Simulation summary

At the r2SCAN with HSE06 band edges level, a C dopant on a N site in beta-Ca3Al2N4 (8f site at (0.12, 0.32, 0.02), most favorable growth conditions for the defect) shows a formation energy with Fermi level in mid gap of 1.44 eV.

At the HSE06 level, Au on Si's site next to N on Si's site in diamond cubic Si (space group Fd-3m) (remark: at or just beyond a band edge in HSE06) shows a transition level above valence band (-1/-2) of 1.17 eV and a transition level below conduction band (-1/-2) of -0.03 eV.

According to r2SCAN with HSE06 band edges, a N dopant on an O site in Cs2C2O4 (space group P21/c) (4e site at (0.23, 0.05, 0.33), most favorable growth conditions for the defect) has a formation energy with Fermi level in mid gap of 2.78 eV.

According to r2SCAN+rVV10 with HSE06 band edges, a vacancy on the Zn sublattice in ZnAlSbTe (space group R3m) (remark: further charges may be stable) has a transition level above valence band (-1/-2) of 0.78 eV and a transition level below conduction band (-1/-2) of 1.27 eV.

According to DD-RSH-CAM, a F dopant on an O site in CdSO4·H2O (space group P21/c) (Wyckoff position 4e at (0.28, 0.1, 0.23)) has a transition level above valence band (+1/-1) of 5.75 eV and a transition level below conduction band (+1/-1) of 2.57 eV.

According to r2SCAN+rVV10, a (101)-oriented surface of intermetallic ZnSnBi2 (space group I-42d) (top layer Zn, then Bi) has a work function of 4.51 eV.

At the PBE0 level, Ba on Hf's site next to Ca on Hf's site in monoclinic HfO2 (space group P21/c) (remark: the host may rearrange around Ba_Hf–Ca_Hf(-2)) shows a metastable transition level above valence band (-2/-3) of 2.75 eV.

At the r²SCAN level, MgHfN2 (space group R-3m) shows a formation energy of -1.67 eV per atom.

According to r2SCAN+rVV10 with HSE06 band edges, a Br dopant on a S site in Zn4(P2S6)3 (space group C2/m) (8j site at (0.08, 0.35, 0.34)) has a unpaired electrons (charge +1) of 0.00, a unpaired electrons (charge 0) of 1 and a unpaired electrons (charge -1) of 0.00.

At the r²SCAN level, a (011)-oriented surface of strontium zinc fluoride Sr2ZnF6 (space group Cmce) (top layer a half-occupied layer of Sr, then 3 F, a half-occupied layer of Sr, ZnF4 (out of Zn2F6) and 2 Sr, from the bulk band edges) shows an electron affinity of -0.16 eV.

At the r2SCAN+rVV10 with HSE06 band edges level, a vacancy on the O sublattice in CdI2-type NiO2 (Δμ from equilibrium with the host's decomposition products) shows a formation energy with Fermi level at valence band top (charge 0) of 2.04 eV, a formation energy with Fermi level at valence band top (charge -1) of 3.82 eV and a formation energy with Fermi level at valence band top (charge -2) of 6.40 eV.

According to r²SCAN, a (100)-oriented surface of RhSi3P3 (space group P21) (top layer a half-occupied layer of Si, then Si2P) has a work function of 5.08 eV.

According to r2SCAN+rVV10, the tantalum niobium sulfide TaNbS4 (space group Pm) has a layer electron affinity of 5.95 eV, a layer thickness between outermost nuclei of 3.14 Å, a layer strain when freed of 0.0 %, a layer spacing in the crystal of 6.15 Å and a shortest contact between layers of 3.57 Å.

At the r²SCAN level, a dilute Si solute in D024 ZrPd3 (space group P63/mmc) (remark: it replaces Zr) shows a heat of solution at saturation of 1.13 eV and a change of volume of -6.9 Å³ per solute atom.

According to r²SCAN, a (001)-oriented surface of tungsten oxide WO3 (space group Pbcm) (top layer a half-occupied layer of O, then WO2, from the bulk band edges) has an electron affinity of 5.98 eV. In the lab, WO3 (P21/c) shows an electron affinity of 6.4 eV.

At the r2SCAN+rVV10 level, RbTaOBr4 (space group C2) shows an energy above hull of 2 meV/atom, a cohesive energy of 4.33 eV/atom, a density of 5.15 g/cm³ and a formation energy with spin-orbit coupling of -1.763 eV/atom.

At the r2SCAN+rVV10 level, the (10-1) surface of C12H12Dy2N2O16 (space group P-1) (ending in H (out of HO) over H (out of DyH), half a plane of O, H, O, half a plane of O, Dy (out of DyH), 2 C, O (out of HO) and H) shows a surface energy of 0.67 J/m².

According to HSE06, a Mg dopant on a Sc site in MgAgAs-type ScAuSn has a transition level above valence band (0/-1) of 0.03 eV and a transition level below conduction band (0/-1) of 0.28 eV.

According to HSE06, the (0001) surface of MgIrF6 (space group R-3) (ending in half a plane of Mg over 3 F, from the bulk band edges) has an ionization potential of 10.09 eV.

According to r²SCAN, the (001) surface of SrBeF4 (space group P21/c) (ending in F over F, Sr and BeF) has a surface energy of 0.48 J/m².

According to r²SCAN, a random alloy of Mo0.5Ta1.5B (space group I4/mcm) (remark: The cell didn't keep the structure that is given, since the atoms of one kind of site moved 0.24 Å together, so its values are those of a distorted form) has a volume of 13.2 Å³ per atom.

According to r²SCAN, a (102)-oriented surface of thallium copper sulfide TlCu4S3 (space group P4/mmm) (top layer Cu, then Cu and S) has a work function of 4.90 eV.

According to DD-RSH-CAM, a Mn dopant on a Zn site in AgZnAsO4 (space group I-4) has a transition level above valence band (+1/0) of 1.20 eV and a transition level below conduction band (+1/0) of 3.64 eV.

At the HSE06 level, a vacancy–F defect pair (V_Si–F_O) in zircon-type HfSiO4 (remark: F_O–v_Si can rearrange into a lower defect; the host may rearrange around F_O(-1); v_Si(-4) may not be converged; v_Si can rearrange into a lower defect) shows a binding energy (positive if they attract) (Fermi level at the conduction band's bottom) of -0.11 eV.

According to r2SCAN+rVV10 with HSE06 band edges, Si on P's site in K4BeP2 (space group R-3m) (in the growth that favours it most) has a formation energy with Fermi level in mid gap of 0.97 eV.

According to r²SCAN, a (110)-oriented surface of L12 NbRu3 (top layer 2 Ru, then NbRu) has a work function of 4.33 eV.

At the PBE0 level, a vacancy–Ge defect pair (V_Ga–Ge_Ga) in beta-Ga2O3 (space group C2/m) shows a transition level above valence band (0/-2) of 1.98 eV.

At the r²SCAN level, a (10-17)-oriented surface of hafnium aluminum carbide Hf3Al4C6 (space group R-3m) (top layer Al, then C and C) shows a surface energy of 1.80 J/m².

According to HSE06, a (100)-oriented surface of TiGe2O6 (space group C2/c) (top layer a half-occupied layer of O, then Ge, a half-occupied layer of O and O, from the bulk band edges) has an ionization potential of 9.22 eV.

At the r²SCAN level, a (201)-oriented surface of intermetallic U2Pt2In (space group P4/mbm) (top layer Pt, then U) shows an outer atoms move out from slab middle (Pt) of -0.31 Å.

At the r2SCAN on a learned potential's paths level, Zn diffusion via vacancies in monoclinic ZnAs2 (path: the easiest) shows a migration barrier of 1.27 eV.

At the r²SCAN level, a (112)-oriented surface of intermetallic La2CuAuAl6 (space group P4mm) (top layer CuAu, then La2Al4 and, on the other side, top layer 2 Al, then La2Al4) shows a mean surface energy of 1.26 J/m² and a mean tensile surface stress averaged over directions of 1.0 N/m.